Computed values

Compound, Symmetry, Method, ΔH_mix relative to In₅GaP₂As₄ (Pm) and In₅GaSb₂As₄ (Pm) [meV atom⁻¹]
In₅GaSbPAs₄, No. 6, GGA-PBE, 18.34